rev-vdW-DF2 gives NH2 adsorbed on Mo(110) precovered with 6.2 I per nm² (1.12 nm² cell) a shortest bond from adsorbate N to surface Mo of 2.13 Å and a N-H bond length within the adsorbate of 1.03 Å.